Calculated properties

When a Hf atom (in C6H18HfN3; bonded to 3 N, and to 3 O of the surface) of the adsorbed product of the step Hf(NMe2)4 → Hf(NMe2)3* + NMe2* on HfO2(-111) (monoclinic, clean surface) (coverage 0.76 per nm²) is calculated with PBEsol ΔSCF on r²SCAN+rVV10 geometries (remark: its lab check passed, but had no case like this; the product may have lower forms; less sure for a transition metal in a compound), the Hf 4f7/2 core-level shift with respect to the substrate line is -0.41 eV.
When a Hf atom (in C9H24HfN3; bonded to 3 N, and to 2 N of the surface) of the adsorbed product of the step N-H* + Hf(NEtMe)4 → N-Hf(NEtMe)3* + HNEtMe on SiO2(101) (α-cristobalite, 4.9 NH2 nm⁻²) (coverage 0.61 per nm²) is calculated with HSE06 ΔSCF on r²SCAN+rVV10 geometries (remark: not checked against measurements; one of several forms of this termination; the surface is metastable, as it has a lower form; the product may have lower forms; less sure for a transition metal in a compound), the Hf 4f7/2 XPS chemical shift vs. Hf bonded to 4 N in TEMAHf vapor is -0.51 eV.